Simulation summary

r²SCANh run on PaNb7B8O32 in I-42m finished: enthalpy of formation = -2.86 eV per atom
r2SCAN run on CaPt2Al2 in I4/mmm, (103) surface finished: vacuum work function = 4.08 eV
HSE06 run on thorium(IV) silicate in P21/c finished: calculated E_g (direct) = 7.03 eV
BEEF-vdW, on RPBE's structures run on CuAu6Al2 (11-21) in P-62m, slab: large finished: ΔE_ads of H* (DFT, BEEF-vdW) = 0.20 eV, ΔE_CO* (BEEF-vdW) = -0.33 eV, BEEF-vdW adsorption energy difference E_ads(H) − E_ads(CO) = 0.53 eV
a search for surface states (r²SCAN) run on Al4Ge3O12 in P21212 (remark: may differ on a face or cut of like energy) finished: calculated part of the energy gap E_g taken up by surface states = 0.12 eV, calculated in-gap extent of occupied surface states above the bulk VBM = 0.00 eV, calculated intrusion of empty surface bands into the bulk gap = 0.12 eV
PBEsol run on Ta3Sb5O16 in P-1 finished: bulk modulus K = 104 GPa
HSE06 run on LiZn2InSeS3 in P2/m finished: calculated E_g = 2.56 eV
r2SCAN run on CoGa2Al in Cmmm finished: modulus of rigidity (G) = 71 GPa, modulus of elasticity in tension = 175 GPa
PBEsol run on Hf6Pt7Ge3As4 in R3 finished: average volume per atom = 19.8 Å^3/atom
r2SCAN run on La6Cu7Sb8 (12-32) in R3 finished: specific surface energy = 0.91 J/m2
LDA run on Ca2Pd6Si in R-3m finished: enthalpy of formation = -0.78 eV per atom
r2SCAN run on Sc2CoGa in P4/mmm finished: net magnetization = 0.00 μB per atom
r2SCAN run on ReIr2 in Cmcm finished: average formation energy E_f for a vacancy set = 2.24 eV
r2SCAN run on Hg8Cd7PdO16 (021) in P21/c (remark: may be polar) finished: specific surface energy = 0.44 J/m2
SCAN run on ThMnSi in Pnma finished: net magnetization = 0.00 μB per atom
HSE06 run on NaLi10Ca4NbSi4S20 in I222 finished: calculated fundamental gap including spin–orbit effects = 2.56 eV